{"compound": "Y–O bond cleavage in Y(OH)2(H2O)-OY(OH)2(H2O) (a cluster model of Y2O3) by H2O2 in aqueous solution with the reagent's O–O bond left intact", "system": "3 further explicit waters, etchant at 1 mol/L, a path on which the metal first binds the new group", "method": "ωB97M-V/C-PCM//B3LYP-D4", "remark": "this method missed its lab check; includes the metal's uptake of water; the metal may hold too few waters; forms with a further bridge, which can be much lower, were left out", "Gibbs free energy of the product complex relative to the separated reactants at 25 °C [kJ mol⁻¹]": -65.9}